DFT results

## YSc$_2$In$_3$N$_6$ (C2/m, #12), (100) surface plane, 7.0 Å film
r2SCAN results
theoretical bandgap energy: 1.55 eV

## Mg$_2$Zn$_2$S$_3$Se (P3m1, #156), (11$\bar{2}$0) surface plane, 5.9 Å film
PBE0@PBE results
theoretical bandgap energy: 4.48 eV

## chalcopyrite ZnSnSb$_2$, (110) surface plane, 8.9 Å film
HSE06 results
theoretical bandgap energy: 0.59 eV
measured: bulk ZnSnSb2 (chalcopyrite, I-42d): band gap 0.4 eV

## SrCoO2 (P3121)
LDA results
theoretical bandgap energy: 0.00 eV